Simulation summary

KNdS₂ (R-3m), V(S) defect / r2SCAN+rVV10 with HSE06 band edges (remark: further charges may be stable; 4f levels left out) / (+2/+1) level relative to the valence band maximum: 1.89 eV / (+2/+1) level's depth below the conduction band minimum: 1.24 eV / (+1/0) level relative to the valence band maximum: 2.92 eV / (+1/0) level's depth below the conduction band minimum: 0.21 eV